HSE12s run on orthorhombic GaNi₅Ir₂ [Fmmm, no. 69], (1 1 0) surface plane, thickness t = 10.4 Å finished: theoretical band gap = 0.0 eV
r2SCAN+SOC run on monoclinic AlGaIr₂Ca₂ [C2/c, no. 15], silver dopant on an iridium site, 1 of 8 replaced finished: mean density of states in a window of roughly ±0.4 eV centred on EF = 0.419 states/eV per atom
SCAN+rVV10 run on monoclinic Li₃TaO₄ (lithium orthotantalate) [P2/c, no. 13], platinum dopant on a lithium site (site 3 of 3), 1 of 12 replaced finished: total spin magnetic moment of the cell = 1 μ_B, maximum local spin moment = 0.604 μ_B
r²SCAN run on trigonal Al₂SrGe₂O₈ [P-3, no. 147], gallium dopant on a germanium site, with 25% gallium finished: total spin magnetic moment of the cell = 1 μ_B, maximum local spin moment = 0.370 μ_B
SevenNet-0+D3(BJ) (machine-learned potential) run on beta-HgS [F-43m], Ge substituting for Hg, 1 in 16 finished: ΔE_sub = -0.3 eV
HSE06 run on Ti4AlC2S [P-6m2], (11-20) surface, 6.2 Å film finished: electron work function = 3.5 eV
HSE06 run on tetragonal Al₅Fe₂Ti [I4/mmm, no. 139], (1 0 0) surface plane, thickness t = 3.9 Å finished: theoretical band gap = 0.0 eV
r2SCAN+SOC run on cubic SrBa₂SeO₆ [Fm-3m, no. 225] finished: theoretical band gap = 3.6 eV